First-principles data

Crystal, Space group, Case, Method, Remark, Result, experiment
Ga2STe2, Imm2, -1.5% biaxial strain in the (100) plane, DSH, -, calculated min. direct gap 2.518 eV, -
ScHfNO2, I2_12_12_1, "+2% equibiaxial strain in (001), other strain components zero", LDA, -, calculated min. direct gap 2.380 eV, -
ordered Ba0.25Ca0.75MgPH, I4mm, -, r²SCAN, -, calculated min. direct gap 1.593 eV, -
SiSn, P-3m1, -, M06-SX, doubtful, calculated min. direct gap 0.807 eV, -
PbMg2Cl6, P-31m, +3.38% [1-100]/[11-20] shear strain, HSE, -, calculated min. direct gap 5.261 eV; median energy of optical transitions 10.64 eV; strain energy per atom 1.680 meV atom⁻¹; shearing stress (τ) 0.569 GPa, -
NaHSe, P21/m, +2.25% shear strain between [001] and [010], GLLB-SC, -, calculated min. direct gap 4.992 eV, -
As2SSe2, R-3m, -, HSE06+D3, -, calculated min. direct gap 0.959 eV, -
ZnO, R3m, same cell size and shape as MgO, r²SCAN, -, calculated min. direct gap 1.212 eV, "unstrained ZnO (adamantine, P63mc): band gap 3.3 eV (300 K)"